| formula | space group | theory | result |
|---|---|---|---|
| Mg2ZrI6 | P3m1, No. 156 | HSE06 | calculated min. direct gap 1.21 eV |
| LiCuMgS2 | P3m1, No. 156 | an optimally tuned hybrid (PBE-based, with a spin-orbit correction) | offset of the lowest direct gap above the band gap, calculated with the optimally tuned hybrid 0.00 eV |
| RbCoF5 | P4/m, No. 83 | r2SCAN+U | mean atomic volume 16 Å^3/atom |
| SrCoRh2Pd2 | Cmmm, No. 65 | r2SCAN | mean atomic volume 17 Å^3/atom |
| CaIn2Bi2 | P6_3/mmc, No. 194 | PBE | density 6.42 g cm⁻³; decomposition energy (negative if stable) 23 meV/atom; E_coh 2.62 eV per atom; density of states at the Fermi level 0.10 per eV per atom |
| Si4H11Cl3 | P1 | r2SCAN+D4 | mean atomic volume 16 Å^3/atom |
| LaPd5Au2 | P4/mmm, No. 123 | r2SCAN+rVV10 | enthalpy of formation -0.4 eV per atom |
| Rb2NaScCl6 | Fm-3m, No. 225 | HSE06 | calculated VBM–CBM gap 5.5 eV |